Within r²SCAN, AlFO₃Te in P2₁/c is found to have a C44 of 68.6 GPa, a C55 of 71.5 GPa, a C66 of 48.4 GPa, a C15 of -2.4 GPa, a C25 of 12.9 GPa and a C35 of 1.9 GPa.